Simulation summary

| formula | symmetry | case | functional | remark | result |
|---|---|---|---|---|---|
| 2H-molybdenum disulfide | - | complex formed by an interstitial hydrogen atom and a chlorine-for-sulfur substitution (H_i–Cl_S), 2H polytype, at the measured lattice, charge 0, atom: Cl with 2 Mo at 2.53 Å and 6 S at 2.85 to 3.26 Å, part of the defect | PBEsol ΔSCF on r2SCAN geometries | such values missed their lab check, which had only other elements | Cl 2p core-level binding energy shift relative to substitutional Cl on the S site in charge state +1 -1.80 eV |
| decomposition of surface-bound SiBrN(CH3)2 to surface-bound N(CH3)2 and SiBr on silicon-terminated C54-TiSi2(111) | - | - | harmonic transition-state theory on rev-vdW-DF2 | this method missed its lab check on barriers | log10 k_fwd (s⁻¹) at 200 °C 7.0; log10 k_fwd (s⁻¹) at 300 °C 8.0; log10 k_fwd (s⁻¹) at 400 °C 8.7 |
| antipolar orthorhombic (Pbca) ZrO2 with Ce on 12.5% of the cation sites, with the dopants filling adjacent cation planes in turn, normal to the polar phase's c axis | - | supercell of Zr28Ce4O64, σij = 0 for all components | DFT (PBEsol) | - | minimum pseudocubic lattice parameter 5.082 Å; pseudocubic lattice parameter bpc, with apc ≤ bpc ≤ cpc 5.123 Å; largest of the three pseudocubic cell lengths 5.278 Å |
| one F atom replacing one O atom in amorphous In-Ga-Zn oxide (In:Ga:Zn atomic ratio 3:2:1) | - | O position with first-shell Ga at 1.85, 1.88 Å and In at 2.20 Å in the undefected host, EF at the CB minimum, (1/2)F2 and (1/2)O2 as energy references | r2SCAN meta-GGA | a learned potential made the glass; not checked against measurements; one site in one model; in a larger cell the conduction band may take its electrons | ΔEf (charge -1) 1.70 eV |
| C6H6 adsorbed on the Ir (111) facet | - | - | optB88-vdW//rev-vdW-DF2 | the same calculation in rev-vdW-DF2 missed its lab check | ΔE_ads (negative for stable adsorption) -2.04 eV; reaction energy of formation from gaseous CH4 and gaseous H2 4.23 eV |
| BaPd2Bi2 | P21/m | r2SCAN structure, axes b < a < c | r2SCAN + Boltzmann transport with a constant mean free path | not checked against measurements; without dispersion, so weakly bound layers or chains may lie too far apart | relative resistivity change in a transverse magnetic field (orbital effect, averaged over three axes, B times mean free path of 100 T nm) 3.3 %; relative resistivity change in a transverse magnetic field (orbital effect, averaged over three axes, B times mean free path of 1000 T nm) 64 %; orbital contribution to the longitudinal magnetoresistance at Bλ = 100 T nm, averaged over x, y and z 1.7 %; orbital contribution to the longitudinal magnetoresistance at Bλ = 1000 T nm, averaged over x, y and z 22 % |
| NiSi (MnP-type) (001) plane, Si-terminated, no roughness or adsorbates | - | as-cut d12 = 0.59 Å, second layer (Ni), 1x1 surface unit cell | r2SCAN meta-GGA | the bare face reconstructs in a wider cell | relative change of the spacing between the first and second atomic layers on relaxation -23.7 % |
| clean Cu(100) | - | reaction SiMe3(NMe2) → C5H14NSi* + H* (by C-H scission; SiMe3(NMe2) = (dimethylamino)trimethylsilane), 1.01 nm² of surface per supercell | RPBE//r2SCAN+rVV10 | not checked against measurements | energy of the adsorbed products relative to the separated reactants 1.46 eV |
| gaseous Ge(NMe2)2 | - | name: bis(dimethylamido)germanium | binary-encounter-Bethe (BEB) theory on Hartree-Fock orbitals with an ωB97M-V threshold | not checked against measurements | electron-impact ionisation rate coefficient for Maxwellian electrons at kT = 2 eV 8.6e-16 m³/s; electron-impact ionisation rate coefficient for Maxwellian electrons at kT = 3 eV 5.3e-15 m³/s; electron-impact ionisation rate coefficient for Maxwellian electrons at kT = 5 eV 2.9e-14 m³/s; electron-impact ionisation rate coefficient for Maxwellian electrons at kT = 10 eV 1.4e-13 m³/s |
| TaNiB | Cmcm | r2SCAN-optimized geometry with lattice parameters c < a < b | LAK + Boltzmann transport with a constant mean free path | the same calculation in r2SCAN missed its lab check; so anisotropic that a polycrystal's value can lie far from the mean | single-band carrier concentration at 295 K from the absolute value of the mean RH 3.19 ×10²² cm⁻³; Hall mobility at 295 K divided by the mean free path in nm 1.15 cm²/(V s) |
| amorphous InGaZnO4 of low density (4.75 g/cm³) | - | O atom (bonded to 1 In, 1 Ga and 1 Zn; 3.91 Å from the defect) at an O vacancy holding one H (charge -1; as H on metal; the missing O was bonded to 1 In, 2 Ga and 1 Zn; nearest metals Ga at 1.9 Å, Ga at 2.2 Å, In at 2.3 Å, Ga at 2.9 Å and Zn at 3.0 Å) | LAK on r2SCAN geometries | such values missed their lab check; a learned potential made the glass; metals trap two of the electrons, and in HSE06 such forms are almost never as stable as charge +1 | C_Q (e²qQ/h) of ¹⁷O 5.74 MHz |
| silanol-terminated SiO2(101) in the α-cristobalite structure, αOH = 4.9 OH/nm² (single silanols only) | - | reaction O-SiMe2(NMe2)* + iPrOH → O-SiMe2(OiPr)* + HNMe2 (co-reactant's ligand exchange; following O-H* + SiMe2(NMe2)2 → O-SiMe2(NMe2)* + HNMe2; the grafted Si is bonded to one O of the surface), slab model with a 1.63 nm² lateral cell | RPBE//r2SCAN+rVV10 | not checked against measurements | E_ads of the unreacted molecule (negative = bound) -0.19 eV; reaction energy with both reactants and products at infinite separation -0.54 eV; reaction energy from separated reactants to separated products, best site found -0.41 eV; reaction energy to the adsorbed product state, referenced to the separated reactants, before desorption -0.28 eV; desorption energy E_des (gaseous product) -0.26 eV |
| gaseous AlH(NEt2)⁻ | - | singlet, anion of: (diethylamido)hydridoaluminium | ωB97X-D3(BJ) | - | zero-point vibrational energy 3.917 eV |
| FSG (SiOF) with 7 at.% F (modeled as Si36F8O68) | - | reaction Si-F + H2O → Si-OH + HF of one molecule with one Si-F bond, at one 1.58 Å bond picked as typical, with the attacked Si bonded to F at 1.58, O at 1.60, O at 1.62 and O at 1.62 Å, and the leaving F to 1 Si, in the product | r2SCAN+rVV10 | the glass is a bond-switching model | Si–O_mol distance at the attacked Si 1.61 Å |
| 3C-silicon carbide | F-43m | ruthenium-for-carbon substitution (RuC), charge-neutral | PBEsol (partly with r2SCAN force constants) + T-matrix | not checked against measurements; from a small supercell, whose images affect the defect strongly | ν_res for phonon scattering 2.9 THz |
| hydrogenated amorphous silicon, with 10% H (modelled as H12Si108) | - | reaction Si-H + H2 → Si-H + H2 of one molecule with one Si-H bond, at one 1.49 Å bond picked for a low transition state, with the attacked Si bonded to 2 H and 2 Si, and the leaving H to 1 Si | r2SCAN on r2SCAN+rVV10 geometries | barely checked against measurements; a learned potential made the glass; other bonds change too; probably about 0.2 eV too low, to judge by coupled cluster on molecules; the highest of 2 saddles; a higher saddle may lie on the way | activation energy relative to the molecule's lowest-energy state next to the bond 2.04 eV |
| solid Ti(C6H7N2)2(NMe2)2 (C6H7N2 has SMILES CN=c1cccc[n-]1) | - | molecular crystal, space group Fdd2, 2 formula units per primitive cell | rev-vdW-DF2 | - | calculated density 1.298 g/cm³; min(a, b, c) 8.510 Å; length of the second-longest crystallographic axis 13.502 Å; longest unit-cell edge 31.193 Å |
| bare Pt(111) | - | reaction Hf(NMe2)4 → C8H23HfN4* + H* (by C-H scission; Hf(NMe2)4 = tetrakis(dimethylamido)hafnium) at a full inhibitor layer of butanethiol (bound by BuSH → C4H9S* + ½ H2; 5.4 per nm²), 1.67 nm² cell, gas at 10 Pa | transition-state theory on rev-vdW-DF2//r2SCAN+rVV10 | not checked against measurements; a higher saddle may lie on the way; a product has no bond to the surface, and might desorb; a surface atom is drawn up, over an unknown barrier; an unconfirmed saddle; assumes that the H is carried off; with estimated vibrations | log10 of the net turnover frequency in s⁻¹ at 150 °C, neglecting competing reactions -30.8; log10 of the net turnover frequency in s⁻¹ at 250 °C, neglecting competing reactions -26.1; log10 of the net turnover frequency in s⁻¹ at 350 °C, neglecting competing reactions -22.9 |
| atomic S adsorbed on Ru(0001), with a full layer of H in fcc hollows | - | coverage 0.99 per nm² | vdW-DF2 | - | shortest S_ads–Ru_surf bond distance 2.37 Å |
| an isolated pair of neutral Li and V atoms | - | lowest electronic state found, head-on collision, by centre-of-mass energy | scalar-relativistic MP2 | not checked against measurements | r_min(E = 3000 eV) 0.1415 Å |
| CH2CH(a) → CH2(a) + CH(a) on the (110) face of CsCl-prototype RuSi terminated by both Ru and Si | - | - | RPBE//rev-vdW-DF2 | not checked against measurements | reaction energy relative to isolated adsorbed species, without coadsorbate interactions 1.07 eV |
| amorphous In-Ga-Zn oxide (In:Ga:Zn = 2:3:1) | - | O atom (bonded to 1 In and 1 Ga at 1.79 to 2.06 Å), defect-free, quenched sample 2 | r2SCAN meta-GGA | such values missed their lab check; a learned potential made the glass; the sign means little, as η is near 1 | C_Q (e²qQ/h) of ¹⁷O -5.71 MHz; asymmetry ηQ of the quadrupole coupling tensor 0.92 |
| clean Mo(110) | - | reaction Hf(NMe2)4 → C8H23HfN4* + H* (by C-H scission; Hf(NMe2)4 = tetrakis(dimethylamido)hafnium) at a full inhibitor layer of butanal (bound by butanal → C4H7O* + ½ H2; 5.9 per nm²), cell footprint 1.54 nm², gas pressure set to 10 Pa | transition-state theory on rev-vdW-DF2//r2SCAN+rVV10 | not checked against measurements; a higher saddle may lie on the way; a product has no bond to the surface, and might desorb; with estimated vibrations | log10 of the net turnover frequency in s⁻¹ at 150 °C, neglecting competing reactions -38.3; log10 of the net turnover frequency in s⁻¹ at 250 °C, neglecting competing reactions -32.2; log10 of the net turnover frequency in s⁻¹ at 350 °C, neglecting competing reactions -28.0 |
| Al(CH3)ClI(ads) → Al(CH3)Cl(ads) + I(ads) on Al-terminated γ-TiAl(110) | - | - | rev-vdW-DF2 | this method missed its lab check | reaction barrier measured from the adsorbed reactant 0.02 eV; apparent activation barrier, referenced to the gas-phase reactant -1.80 eV |
| unsupported (100) nanosheet of 8 cation layers taken from cubic rock-salt ZnO (Fm-3m) | - | pristine surface | r2SCAN+rVV10 | not checked against measurements | mean interplanar spacing of cation planes 1 and 2 over both film surfaces, indexed from each surface inwards 2.090 Å; mean interplanar spacing of cation planes 2 and 3 over both film surfaces, indexed from each surface inwards 2.143 Å; mean interplanar spacing of cation planes 3 and 4 over both film surfaces, indexed from each surface inwards 2.127 Å; mean interplanar spacing of cation planes 4 and 5 over both film surfaces, indexed from each surface inwards 2.130 Å |
| cleavage of the Si–O bond by HCl in water for the Si(OH)3-OSiH3 cluster model of SiO2 | - | direct reaction with 1 molar preassociated etchant, no adduct formed, 3 added explicit waters, not the lowest path identified | ωB97M-V/C-PCM//B3LYP-D4 | this method missed its lab check | effective activation Gibbs energy at 25 °C (maximum rise above the lowest preceding minimum, reactants included) 88.1 kJ/mol |
| single oxygen vacancy flanked by 2 N that substitute for 2 O, near the interface of amorphous Al2O3 on amorphous InGa3Zn2O8 | - | 0.3 Å deep in a-InGa3Zn2O8, measured from interface 1 | r2SCAN meta-GGA | one site in one model; one charge is only metastable; the same calculation in HSE06 missed its lab check | E(0/-1) − EV, with EV of amorphous InGa3Zn2O8 2.79 eV; E(0/-2) − EV, with EV of amorphous InGa3Zn2O8 2.53 eV; E(-1/-2) − EV, with EV of amorphous InGa3Zn2O8 2.26 eV |
| electron-induced heterolytic cleavage SiFClI2 → SiClI2⁺ + F⁻ in the gas phase | - | - | PBE0-D3(BJ)//ωB97X-D3(BJ) | not checked against measurements | minimum energy thermochemically required for the reaction at 0 K 10.27 eV |
| tetragonal perovskite barium titanate | - | molybdenum-for-titanium substitution (MoTi) | DD-RSH-CAM | the perfect host is probably unstable at 0 K | distance between Mo and its nearest neighbor O in the +2 charge state 1.78 Å; Mo off-site displacement, q = +2 0.05 Å; distance between Mo and its nearest neighbor O in the +1 charge state 1.85 Å; Mo off-site displacement, q = +1 0.07 Å; distance between Mo and its nearest neighbor O in the -1 charge state 2.09 Å; Mo off-site displacement, q = -1 0.12 Å |
| amorphous multicomponent oxide with In, Ga and Zn cations in a mole ratio of 4:2:3 | - | 13 non-hydroxyl O atoms (those within 4 Å of the defect) at interstitial H (charge +1; as a hydroxyl; nearest metals Zn at 2.5 Å, In at 2.6 Å, Ga at 2.6 Å, In at 3.3 Å and Ga at 3.4 Å) | r2SCAN meta-GGA | not checked against measurements; a learned potential made the glass; includes a lasting rearrangement of the glass; without the cell's charged background, about 0.2 eV higher per unit of positive charge | mean initial-state ΔEB(O 1s) relative to the same atoms with no defect -0.07 eV |
| initially clean diamond(100)-(2×1) with symmetric dimers after adsorption of 4.0 F atoms per nm² | - | periodic surface cell, 1.01 nm² in area | HSE06//r2SCAN+rVV10 | r2SCAN+rVV10 missed its lab check on level shifts; r2SCAN+rVV10's magnetism here may be an artefact | energy of the slab's highest occupied electronic state, with the vacuum level at zero -7.02 eV; LUMO energy of the slab with respect to the vacuum level -4.16 eV |
| clean Co(0001) | - | C atom (in C6H6N; bonded to H and 2 C, and to Co of the surface; one of 2 alike) of the adsorbed product of the step aniline → NHPh* + H* (aniline dissociates at a bond to H), θ = 1.19 nm⁻² | RPBE ΔSCF on r2SCAN+rVV10 geometries | its lab check passed, but had no case like this; the product may have lower forms | C 1s core-level binding energy (CLBE, Fermi-level reference, aligned to one measured peak) 284.34 eV |